First-principles data

1. zirconium tantalum nitride Zr₃TaN₂ (Cmcm), (100) facet, d_slab = 11.4 Å: HISS work function Φ 3.3 eV
2. manganese tungsten boride MnW₃B₈ (Pm): SevenNet-l3i5 (machine-learned potential) polycrystalline shear modulus in the Voigt-Reuss-Hill approximation 128.1 GPa, Hill Young's modulus E_H 337.9 GPa, highest Γ-point phonon frequency of the simulation cell 811.3 cm-1, alloy formation enthalpy from the R-3m parent compounds MnB₂ and WB₂ -24.52 meV/atom, polycrystalline Poisson's ratio ν (Hill average) 0.319, speed of sound (longitudinal, polycrystalline) 6.734 km s⁻¹
3. Cu2ZnGeS2Se2 (Pmn21): PBEsol E_f -0.4 eV per atom
4. cobaltous chromate (110) surface (Cmcm), d_slab = 13.4 Å: r2SCAN (remark: doubtful: the cell isn't fully relaxed) maximum local spin moment 2.652 μ_B